DFT results

Compound  Space group  Theory  Calculated band gap [eV]
orthorhombic NiBrCl  Pmn21, #31  HSE06  3.6
YNi6Ga6  Immm  r²SCAN  0.0
orthorhombic RbAgUS3  Cmcm, #63  HSE06  2.4
Ti2Co3Pt3  Pmmm  r²SCAN  0.0
Ca2Al7  R-3m  r²SCAN  0.0
Rb3Cd2Br7  I4/mmm  HSE06  2.8
monoclinic LaCm2N3  C2/m, #12  HSE06  0.0
monoclinic RbCrP2O7  P21/c, #14  HSE06  5.0